First-principles data

According to r2SCAN meta-GGA, a Ge dangling bond (backed by two Ge and one O) near the interface of SiO2 on Ge(001) (0.6 Å into the Ge from interface 1, total charge 0, reaction: Ge• + NH3 → Ge-NH2 + H) (remark: one path at one site in one model; the bonds that change differ from those named; the released atom ends up bonded, not free; not checked against measurements) has a reverse barrier of 0.37 eV. At the r2SCAN-D4/SMD//B3LYP-D4 level, the aqueous cleavage of the Si-C bond of Si(OH)3-C6H5 (a cluster model of a low-k film, as made or after a plasma) by water (3 further explicit waters, in pure water, an alternative to the lowest path found, direct path with no adduct) (remark: this method missed its lab check) shows a Gibbs energy barrier at 25 °C (largest rise from the reactants or any minimum reached first) of 134.6 kJ/mol. According to DD-RSH-CAM, Cr on B's site in Al7BN8 (Cm) (an ordered alloy) has a distance from the Cr atom to its nearest neighbour, N (charge +1) of 1.87 Å, a displacement of the Cr atom from the lattice site (charge +1) of 0.11 Å, a distance from the Cr atom to its nearest neighbour, N (charge 0) of 1.97 Å, a displacement of the Cr atom from the lattice site (charge 0) of 0.17 Å, a distance from the Cr atom to its nearest neighbour, N (charge -1) of 2.06 Å and a displacement of the Cr atom from the lattice site (charge -1) of 0.15 Å. According to rev-vdW-DF2, the band of the symmetric C-H stretch of CH3 bonded to Al and Rh (one mode per cell) at the reacting site after the step AlMe3 → AlMe2* + Me* on pristine Rh(111) (1.0 nm² surface cell) (remark: such values missed their lab check in r2SCAN+rVV10; the product may have lower forms) has a harmonic wavenumber of 2864 cm-1. At the r2SCAN meta-GGA level, a Ga atom (bonded to 4 O; 3.41 Å from the defect) at an O vacancy with one H 2.2 Å away (charge -1; as H on metal; the missing O was bonded to 2 Ga and 1 Zn; the metals nearest to the vacant site are Ga at 1.6 Å, Ga at 1.7 Å, Zn at 2.4 Å, Ga at 3.0 Å and Ga at 3.1 Å) in a-Ga-Zn-O (cation ratio Ga:Zn = 5:1) (remark: not checked against measurements; a learned potential made the glass; metals trap two of the electrons; without the cell's charged background, about 0.2 eV higher per unit of positive charge; with the core hole its sign may differ) shows an initial-state Ga 1s binding-energy shift (relative to its element's mean in the defect-free film) of 0.09 eV and an initial-state Ga 1s binding-energy shift (relative to the same atom without the defect) of 0.07 eV. At the HSE06+D3(BJ)//r2SCAN+rVV10 level, a single Bi atom adsorbed on clean GaN(101̄0) (unreacted on the surface) (remark: the same calculation in r2SCAN+rVV10 missed its lab check) shows a binding energy against the free atom (positive if bound) of 2.30 eV. At the PBE0-D3(BJ) on r2SCAN+rVV10 geometries level, the reaction Ge-O + HCl → Ge-Cl + H-O of one molecule with one Ge-O bond in amorphous-phase GeO₂ (one typical bond, r = 1.74 Å, θ(Ge–O–Ge) = 127°, nearest neighbors of attacked Ge: 4 O, of leaving O: 2 Ge) (remark: the same calculation in r2SCAN+rVV10 missed its lab check on reaction energies; a learned potential made the glass; the attacked bond doesn't fully break) shows a reaction energy (from the free gas and the empty glass, negative if favourable) of 0.39 eV. According to r2SCAN ΔSCF on r2SCAN+rVV10 geometries, an O atom (bonded to C) of intact adsorbed CO on surface-fluorinated monoclinic HfO₂(001) bearing 7.6 bridging fluorine atoms per square nanometer (surface coverage 0.95 nm⁻²) (remark: its lab check passed, but had no case like this; one of several forms of this termination; the surface is metastable, as it has a lower form) has an initial-state part of the O 1s shift (relative to the substrate's own line) of 3.33 eV. According to HSE06 hybrid DFT, substitutional Cl on the O site neighboring substitutional N on the O site (ClO–NO) in monoclinic ZrO₂ (P2₁/c, no. 14) (charge +1, spin 1/2, on the O site with 3 Zr at a mean 2.09 Å and the O site with 3 Zr at a mean 2.09 Å, about C1 symmetry, nucleus: Zr with 6 O at 2.06 to 2.30 Å and 1 N at 2.16 Å, 2.16 Å from the atom with the most spin) (remark: this charge is never the stable one; the isotropic part is numerically unsure by about 3 MHz; the isotropic part lacks core polarization) has a principal ⁹¹Zr hyperfine value (smallest in size) of 8.85 MHz, a principal ⁹¹Zr hyperfine value (middle in size) of 13.9 MHz and a principal ⁹¹Zr hyperfine value (largest in size) of 14.7 MHz. According to r2SCAN+rVV10//rev-vdW-DF2, SiN(CH₃)₂ adsorbed on the Co/Si termination of CoSi₂(110) (remark: the same calculation in rev-vdW-DF2 missed its lab check) has a formation energy (against CH4(g), NH3(g), SiH4(g) and H2(g)) of 0.39 eV. According to transition-state theory on rev-vdW-DF2//r2SCAN+rVV10, the reaction Ge-H* + AlMe3 → Ge-Me* + AlHMe2 (ligand's swap with surface hydrogen) on Ge(100)-(2×1)-H with singly H-terminated dimer atoms (1.28 nm² supercell) (remark: not checked against measurements) has a log10 of the rate of crossing the barrier in s⁻¹ (from the gas at 1 Torr, per free site, 100 °C) of -7.3, a log10 of the rate of crossing the barrier in s⁻¹ (from the gas at 1 Torr, per free site, 200 °C) of -6.0, a log10 of the rate of crossing the barrier in s⁻¹ (from the gas at 1 Torr, per free site, 300 °C) of -5.0, a log10 of the rate of crossing the barrier in s⁻¹ (from the gas at 1 Torr, per free site, 400 °C) of -4.4, a log10 of the rate constant of crossing the barrier in s⁻¹ (from the adsorbed state, 100 °C) of -0.7 and a log10 of the rate constant of crossing the barrier in s⁻¹ (from the adsorbed state, 200 °C) of 1.9. At the rev-vdW-DF2//r2SCAN+rVV10 level, the reaction NH2* → NH* + H* (decomposition of an adsorbed fragment; the group's H moves to a surface N atom that is three or more bonds from its site, and its N atom bonds to a surface In atom that is two bonds from its site) at two bonded surface atoms (In-NH2 and N-H) on otherwise clean InN(10-10) (1.61 nm² cell) (remark: not checked against measurements; the surface rearranged as it relaxed) shows a reaction energy of 0.16 eV. According to harmonic transition-state theory on rev-vdW-DF2, the reaction Ru(PhEt)(chd)* → Ru(chd)* + PhEt* on Ru(10-11) (PhEt: ethylbenzene, chd: 1,3-cyclohexadiene) (remark: this method missed its lab check on barriers; an adsorbed state has a lower form, perhaps behind a barrier; the path may rise further; only an estimate, as no saddle converged) has a log10 of the forward rate constant in s⁻¹ (200 °C) of 5.0, a log10 of the forward rate constant in s⁻¹ (300 °C) of 6.4 and a log10 of the forward rate constant in s⁻¹ (400 °C) of 7.4. According to HSE06 hybrid DFT, an Al vacancy near the interface of pseudomorphic Al0.25Ga0.75N on GaN(0001) (1.6 Å into the Al0.25Ga0.75N from interface 1, the Ga face, (0001), of GaN against Al0.25Ga0.75N, at a site bonded to 4 N) (remark: one site in one model; the defect moves or rebonds away from this site; this method missed its lab check; includes rebonding) has a mass-weighted displacement ΔQ between the charge states (+3/0) of 11.6 amu^½ Å. According to PBEsol at r2SCAN's lattice, substitutional B neighboring a C self-interstitial (B_C–Cᵢ) in diamond (C) (charge 0, C1 but nearly Cs symmetry, local vibrational mode: the highest of 2, mainly a stretch of C-C) has a harmonic wavenumber of 2042 cm-1. At the B3LYP-D4/C-PCM level, the transition state in the aqueous oxidation of the Si-Si bond of SiH2F-SiH3 (a cluster model of silicon) by H2O2 with HF (3 further explicit waters, etchant at 1 mol/L, its parts already together, one-step oxidation; at this point: 3 Si-O bonds form, Si-Si breaks, O-O breaks and 4 H transfers) shows a Si-Si distance (bond to the leaving group) of 2.427 Å and a magnitude of the imaginary frequency of 440 cm-1.